DFT results

| compound | symmetry | system | theory | integrated spin magnetization in the atom's Voronoi volume [electrons] |
|---|---|---|---|---|
| diamond cubic Si | Fd-3m | Zn on Si's site next to a vacancy of Si, charge -2, spin 1, about C3v symmetry, nucleus: Si with 3 Si at 2.33 to 2.36 Å and 1 Zn at 2.38 Å, 4.33 Å from the atom with the most spin, mean of 3 alike | PBEsol on HSE06 geometries | 0.038 |